DFT results

Compound & System & Theory & Remark & Potential energy U, with U = 0 for the slab at rest and the projectile infinitely far away [eV] \\
\hline
surface obtained by adding 10.2 Cl atoms per nm² to pristine Si(100) with tilted dimers in p(2×2) order & one impact of a neutral 25 eV Xe atom, perpendicular incidence, path 1.55 Å from one Cl lying 0.7 Å below the top and 1.81 Å from a second Cl lying 1.9 Å below the top, slab temperature 0 K, at the time of largest force on the projectile & RPBE on r2SCAN geometries & not checked against measurements; one trajectory, not a mean & 4.86 \\